Computed values

| Formula | Case | Method | Remark | ¹¹⁵In nuclear quadrupole coupling constant (C_Q) [MHz] |
|---|---|---|---|---|
| low-density a-InGaZnO4 model with ρ = 4.75 g·cm⁻³ | In atom (bonded to 5 O; 3.43 Å from the defect) at an O vacancy holding one H (charge -1; as H on metal; the missing O was bonded to 2 In and 1 Ga; nearest metals Ga at 1.6 Å, In at 2.3 Å, Ga at 3.3 Å, In at 3.6 Å and In at 3.7 Å) | HSE06 on r2SCAN geometries | such values missed their lab check, which had only other elements; a learned potential made the glass; metals trap two of the electrons, and in HSE06 such forms are almost never as stable as charge +1 | 84 |